Relaxed structures from a DFT study of an N vacancy near the interface of HfO2 on GaN(0001)

They can include metastable forms and reference structures, such as a clean host or a free molecule. Learned potentials proposed many of the starting structures, and made any amorphous part.

A reaction's end (Ga75H5Hf36N74O73, charge +2), relaxed in HSE06:
263
Lattice="11.4785 0 0 -0.4415 11.47 0 0.3635 -0.1144 23.3649" pbc="T T T"
N 6.714 0.385 0.107
N 8.943 2.571 0.093
N 5.778 3.324 0.105
N 2.564 3.934 0.118
N 4.912 6.317 0.089
N 1.788 6.973 0.072
N 10.237 7.849 0.115
N 0.552 1.538 0.218
N 10.959 4.688 0.165
N 6.984 8.612 0.219
N 0.998 10.218 0.154
N 7.996 5.614 0.286
N 4.155 9.282 0.289
N 3.665 0.934 0.396
N 9.327 10.894 0.354
Ga 4.37 4.518 0.702
Ga 1.244 5.216 0.745
Ga 3.524 7.499 0.724
Ga 0.547 8.395 0.664
Ga 8.806 9.052 0.723
Ga 8.484 0.816 0.781
Ga 10.724 2.871 0.821
Ga 7.544 3.76 0.778
Ga 9.822 6.083 0.822
Ga 5.834 10.048 0.832
Ga 2.8 10.552 0.764
Ga 5.391 1.587 0.886
Ga 2.234 2.164 0.882
Ga 6.617 6.838 0.934
Ga -0.342 11.341 1.013
N 4.433 4.57 2.722
N 3.444 7.423 2.722
N 0.511 8.366 2.729
H 3.31 8.429 2.719
N 8.883 9.121 2.738
N 8.503 0.76 2.758
N 5.381 1.528 2.828
N 2.255 2.247 2.831
N 10.671 2.971 2.796
N 7.57 3.805 2.762
N 1.313 5.247 2.753
N 9.764 6.085 2.786
N 6.647 6.859 2.85
N 5.893 10.007 2.812
N 2.746 10.652 2.797
N -0.357 11.38 2.914
Ga 1.674 6.996 3.345
Ga 6.776 0.326 3.443
Ga 3.596 1.025 3.419
Ga 8.903 2.533 3.416
Ga 5.795 3.333 3.395
Ga 2.691 4.039 3.393
Ga 11.043 4.759 3.405
Ga 8.006 5.577 3.428
Ga 4.904 6.308 3.425
Ga 10.205 7.874 3.382
Ga 7.15 8.649 3.429
Ga 9.319 10.895 3.425
Ga 0.498 1.726 3.469
Ga 0.988 10.112 3.451
Ga 4.225 9.823 3.598
N 6.707 0.238 5.384
N 3.601 0.992 5.37
N 0.502 1.75 5.41
N 8.901 2.528 5.381
N 5.799 3.315 5.353
N 2.699 4.083 5.356
N 11.092 4.821 5.373
N 8.001 5.594 5.381
N 4.882 6.366 5.363
N 10.238 7.868 5.358
N 7.14 8.643 5.383
N 4.058 9.421 5.422
N 0.972 10.127 5.4
N 9.329 10.917 5.379
Ga 8.475 0.741 6.035
Ga 5.377 1.519 5.988
Ga 2.269 2.271 5.999
Ga 10.659 3.03 6.047
Ga 7.572 3.802 6.006
Ga 4.473 4.569 6.001
Ga 1.361 5.305 6.023
Ga 9.768 6.095 6.023
Ga 6.68 6.87 6.025
Ga 3.6 7.632 6.024
Ga 0.481 8.381 6.046
Ga 8.904 9.146 6.043
Ga 11.09 11.431 6.015
Ga 5.867 9.929 6.069
Ga 2.704 10.702 6.056
N 5.387 1.498 7.919
N 2.281 2.278 7.933
N 4.488 4.578 7.933
N 11.542 -0.019 7.957
N 8.473 0.725 7.978
N 10.675 3.049 8.008
N 7.585 3.801 7.951
N 1.382 5.348 7.962
N 9.774 6.102 7.976
N 6.671 6.877 7.973
N 3.57 7.633 7.953
N 0.497 8.376 7.975
N 8.899 9.153 7.989
N 5.812 9.915 7.984
N 2.719 10.686 7.973
Ga 5.81 3.279 8.548
Ga 6.697 0.23 8.611
Ga 3.624 1.018 8.563
Ga 0.534 1.752 8.609
Ga 8.894 2.509 8.597
Ga 2.733 4.052 8.559
Ga 7.999 5.593 8.597
Ga 4.909 6.353 8.611
Ga 1.821 7.122 8.635
Ga 4.048 9.421 8.62
Ga 0.941 10.188 8.589
Ga 11.088 4.848 8.65
Ga 10.193 7.875 8.662
Ga 7.136 8.658 8.662
Ga 9.357 10.929 8.657
N 6.701 0.208 10.543
N 3.645 1.019 10.476
N 5.814 3.262 10.466
N 2.759 4.047 10.485
N 7.98 5.593 10.538
N 0.937 10.199 10.509
N 0.567 1.768 10.57
N 8.894 2.49 10.557
N 11.107 4.86 10.646
N 4.877 6.363 10.563
N 1.801 7.122 10.593
N 10.194 7.883 10.607
N 7.12 8.678 10.601
N 4.03 9.419 10.558
N 9.382 10.938 10.61
Ga 2.367 2.276 11.142
Ga 10.675 3.031 11.081
Ga 7.549 3.789 11.064
Ga 4.524 4.533 11.13
Ga 0.47 8.453 11.139
Ga 2.709 10.726 11.096
Ga 8.447 0.674 11.177
Ga 5.4 1.5 11.18
Ga 1.466 5.285 11.151
Ga 6.67 6.896 11.16
Ga 3.566 7.66 11.211
Ga 11.581 -0.014 11.269
Ga 9.704 6.124 11.305
Ga 5.775 9.945 11.278
Ga 8.885 9.163 11.354
O 10.599 2.796 12.924
O 7.514 3.688 12.927
O 4.79 4.227 12.948
H 8.869 9.25 12.907
O 2.5 11.046 12.869
O 5.379 1.276 12.976
O 2.491 2.414 13.026
O 2.051 5.287 12.955
O 6.404 6.892 12.993
O 0.639 8.634 13.002
O 0.336 0.097 13.132
O 8.315 0.617 13.087
O 9.277 6.247 13.074
O 3.393 7.872 13.084
O 5.642 9.925 13.129
Hf 8.815 2.477 13.905
Hf 1.537 7.059 13.915
Hf 0.694 1.948 14.001
Hf 6.429 5.098 14.097
Hf 3.923 0.835 14.177
Hf 5.143 8.041 14.192
Hf 3.336 4.353 14.344
Hf 1.229 10.22 14.339
O 4.698 6.035 14.619
Hf 6.872 11.101 14.608
O 11.446 6.005 14.708
Hf 9.434 6.196 15.012
O 6.809 9.025 14.986
O 8.989 4.103 15.056
O 1.888 0.825 15.155
O 1.475 3.431 15.215
O 3.083 10.464 15.167
O 10.459 1.849 15.374
O 3.975 2.546 15.447
O 2.418 5.929 15.448
O 7.736 1.708 15.49
O 1.444 8.303 15.492
O 5.567 0.389 15.555
O 7.435 6.294 15.555
O 6.024 4.099 15.792
O 11.326 10.187 15.8
O 8.535 10.755 15.871
O 4.288 8.386 16.114
O 9.693 7.96 16.225
Hf 0.701 4.975 16.35
Hf 10.707 0.19 16.686
Hf 6.028 2.228 16.698
Hf 7.845 8.894 16.656
Hf 9.387 3.158 16.901
O 9.982 5.278 16.865
Hf 4.19 10.393 16.859
Hf 2.534 2.214 17.032
Hf 2.99 7.144 17.021
Hf -0.001 8.606 17.153
O 6.227 10.167 17.159
O 4.663 5.886 17.332
O 2.429 4.346 17.377
Hf 6.701 5.463 17.413
O 0.839 1.238 17.54
O 0.722 6.622 17.536
O 7.555 3.446 17.572
O 3.549 0.522 17.704
O 11.377 3.656 17.667
O 6.952 7.5 17.88
O 2.081 8.912 17.87
O 9.816 1.455 18.048
O 4.439 2.831 18.089
O 10.64 10.2 18.199
O 6.109 0.933 18.363
O 8.206 9.597 18.672
Hf 3.85 4.72 18.779
O 8.413 5.761 18.839
Hf 10.388 5.591 18.884
O 4.416 9.88 18.867
O 3.075 6.726 19.105
Hf 11.536 2.259 19.196
O 5.881 4.839 19.243
O 10.332 7.625 19.157
Hf 6.381 10.587 19.171
O 2.184 2.672 19.334
Hf 4.326 1.159 19.607
O 10.066 3.695 19.674
Hf 7.958 7.591 19.673
Hf 2.853 8.974 19.727
Hf 9.637 10.489 19.962
O 11.403 0.563 20.312
O 8.354 0.181 20.445
O 6.444 8.909 20.407
O 2.308 10.735 20.371
O 5.538 2.517 20.701
O 1.328 5.081 20.668
O 5.708 0.071 20.754
O 1.301 7.91 20.792
O 3.886 4.708 20.938
O 9.017 8.764 21.022
Hf 6.164 4.414 21.141
O 10.077 5.877 21.107
O 6.905 6.467 21.162
O 3.976 7.954 21.173
O 0.229 2.831 21.31
O 7.925 3.416 21.302
Hf 2.582 6.435 21.291
Hf 10.803 7.838 21.295
O 11.136 9.88 21.292
O 2.954 1.468 21.388
Hf 2.173 3.331 21.394
Hf 7.078 1.344 21.509
Hf 1.413 -0.033 21.631
Hf 10.002 3.902 21.683
Hf 5.809 8.001 22.002
H 3.978 0.927 22.742
H 8.269 5.729 22.658
H 9.818 10.766 22.711
